Calculated properties

hexagonal GaTe (P6₃/mmc); DFT-r2SCAN; band edge's slope at 300 K (valence edge at a fixed lattice) 0.01 meV/K; band edge's zero point shift (valence edge at a fixed lattice) 10 meV; band edge's shift at 300 K (valence edge at a fixed lattice) 9 meV
Al₁₁O₁₅N (P1); DFT-r2SCAN; band edge's slope at 300 K (conduction edge at a fixed lattice) -0.26 meV/K; band edge's zero point shift (conduction edge at a fixed lattice) -255 meV; band edge's shift at 300 K (conduction edge at a fixed lattice) -289 meV
corundum-type In₂O₃ (R3̄c); DFT-r2SCAN; band edge's slope at 300 K (conduction edge at a fixed lattice) -0.16 meV/K; band edge's zero point shift (conduction edge at a fixed lattice) -91 meV; band edge's shift at 300 K (conduction edge at a fixed lattice) -117 meV
BiO₂ (C2/c); DFT-r2SCAN; band edge's slope at 300 K (conduction edge at a fixed lattice) -0.21 meV/K; band edge's zero point shift (conduction edge at a fixed lattice) -149 meV; band edge's shift at 300 K (conduction edge at a fixed lattice) -180 meV
MgZnTe₂ (I4̄2d); DFT-r2SCAN; band edge's slope at 300 K (valence edge at a fixed lattice) 0.27 meV/K; band edge's zero point shift (valence edge at a fixed lattice) 37 meV; band edge's shift at 300 K (valence edge at a fixed lattice) 98 meV
BaSe₂ (C2/c); DFT-r2SCAN; band edge's slope at 300 K (valence edge at a fixed lattice) 0.46 meV/K; band edge's zero point shift (valence edge at a fixed lattice) 60 meV; band edge's shift at 300 K (valence edge at a fixed lattice) 166 meV
Ag3Cu3P2S8 (P1); DFT-r2SCAN; band edge's slope at 300 K (conduction edge at a fixed lattice) -0.24 meV/K; band edge's zero point shift (conduction edge at a fixed lattice) -66 meV; band edge's shift at 300 K (conduction edge at a fixed lattice) -106 meV
Ga₂S₃ (Cm); DFT-r2SCAN; band edge's slope at 300 K (valence edge at a fixed lattice) 0.50 meV/K; band edge's zero point shift (valence edge at a fixed lattice) 106 meV; band edge's shift at 300 K (valence edge at a fixed lattice) 211 meV
Ag2CdSnSe2S2 (C2); DFT-r2SCAN; band edge's slope at 300 K (conduction edge at a fixed lattice) 0.06 meV/K; band edge's zero point shift (conduction edge at a fixed lattice) -19 meV; band edge's shift at 300 K (conduction edge at a fixed lattice) 5 meV
HfZrO4 (P-4m2); DFT-r2SCAN; band edge's slope at 300 K (valence edge at a fixed lattice) 0.40 meV/K; band edge's zero point shift (valence edge at a fixed lattice) 254 meV; band edge's shift at 300 K (valence edge at a fixed lattice) 319 meV
chalcopyrite AgGaS2 (I-42d); DFT-r2SCAN; band edge's slope at 300 K (conduction edge at a fixed lattice) -0.15 meV/K; band edge's zero point shift (conduction edge at a fixed lattice) -39 meV; band edge's shift at 300 K (conduction edge at a fixed lattice) -67 meV
ZnAlON (Pmc2₁); DFT-r2SCAN; band edge's slope at 300 K (valence edge at a fixed lattice) 0.23 meV/K; band edge's zero point shift (valence edge at a fixed lattice) 168 meV; band edge's shift at 300 K (valence edge at a fixed lattice) 207 meV
MgGaAlTe₃Se (P1); DFT-r2SCAN; band edge's slope at 300 K (valence edge at a fixed lattice) 0.40 meV/K; band edge's zero point shift (valence edge at a fixed lattice) 56 meV; band edge's shift at 300 K (valence edge at a fixed lattice) 145 meV
Ge₄SeS₃ (P1̄); DFT-r2SCAN; band edge's slope at 300 K (valence edge at a fixed lattice) 0.06 meV/K; band edge's zero point shift (valence edge at a fixed lattice) 32 meV; band edge's shift at 300 K (valence edge at a fixed lattice) 39 meV
BeCdGe₂As₄ (I4̄); DFT-r2SCAN; band edge's slope at 300 K (valence edge at a fixed lattice) 0.12 meV/K; band edge's zero point shift (valence edge at a fixed lattice) 18 meV; band edge's shift at 300 K (valence edge at a fixed lattice) 43 meV
Sr₃YIrO₆ (R3̄c); DFT-r2SCAN; band edge's slope at 300 K (conduction edge at a fixed lattice) -0.56 meV/K; band edge's zero point shift (conduction edge at a fixed lattice) -276 meV; band edge's shift at 300 K (conduction edge at a fixed lattice) -361 meV
anhydrite (CaSO₄); DFT-r2SCAN; band edge's slope at 300 K (conduction edge at a fixed lattice) -0.63 meV/K; band edge's zero point shift (conduction edge at a fixed lattice) -316 meV; band edge's shift at 300 K (conduction edge at a fixed lattice) -425 meV
In₄As₃P (P4̄3m); DFT-r2SCAN; band edge's slope at 300 K (conduction edge at a fixed lattice) -0.05 meV/K; band edge's zero point shift (conduction edge at a fixed lattice) -8 meV; band edge's shift at 300 K (conduction edge at a fixed lattice) -20 meV
Mg₂(BO₃)F (Pnma); DFT-r2SCAN; band edge's slope at 300 K (valence edge at a fixed lattice) 0.60 meV/K; band edge's zero point shift (valence edge at a fixed lattice) 760 meV; band edge's shift at 300 K (valence edge at a fixed lattice) 856 meV
pyroxene-type BiGaO₃; DFT-r2SCAN; band edge's slope at 300 K (conduction edge at a fixed lattice) -0.21 meV/K; band edge's zero point shift (conduction edge at a fixed lattice) -114 meV; band edge's shift at 300 K (conduction edge at a fixed lattice) -147 meV
CuGaSiSe₄ (I4̄); DFT-r2SCAN; band edge's slope at 300 K (valence edge at a fixed lattice) 0.16 meV/K; band edge's zero point shift (valence edge at a fixed lattice) 32 meV; band edge's shift at 300 K (valence edge at a fixed lattice) 64 meV
In₂S₃ (Cc); DFT-r2SCAN; band edge's slope at 300 K (conduction edge at a fixed lattice) -0.36 meV/K; band edge's zero point shift (conduction edge at a fixed lattice) -58 meV; band edge's shift at 300 K (conduction edge at a fixed lattice) -138 meV
BaCaGa₄O₈ (Imm2); DFT-r2SCAN; band edge's slope at 300 K (valence edge at a fixed lattice) 0.68 meV/K; band edge's zero point shift (valence edge at a fixed lattice) 302 meV; band edge's shift at 300 K (valence edge at a fixed lattice) 431 meV
Mg2GaO2(BO3) (Pbam); DFT-r2SCAN; band edge's slope at 300 K (conduction edge at a fixed lattice) -0.27 meV/K; band edge's zero point shift (conduction edge at a fixed lattice) -230 meV; band edge's shift at 300 K (conduction edge at a fixed lattice) -268 meV